DFT-r2SCAN run on Mg2HgZnSe4 (I-42m), (114) surface finished: surface energy per unit area = 0.52 J/m²
DFT-r2SCAN run on Ag₂InGaS₄ (103) (I4̄2m) finished: surface energy per unit area = 0.46 J/m²
DFT-r2SCAN run on V₅C₂ (131) (C2/m) finished: surface energy per unit area = 2.98 J/m²
r2SCAN+rVV10 run on Sb₂TeS₂ (0001) (R3̄m) finished: surface energy per unit area = 0.15 J/m²
r2SCAN+U run on MnSn2O6 (Pbcn), (110) surface finished: surface energy per unit area = 1.63 J/m²
DFT-r2SCAN run on Ru₂MnAl (100) (Fm3̄m) finished: surface energy per unit area = 2.75 J/m²
r2SCAN+rVV10 run on Pb₂GeTeSe₂ (112̄0) (P3m1) finished: surface energy per unit area = 0.48 J/m²
DFT-r2SCAN run on CaAg₂Ge₂ (103) (I4/mmm) finished: surface energy per unit area = 0.87 J/m²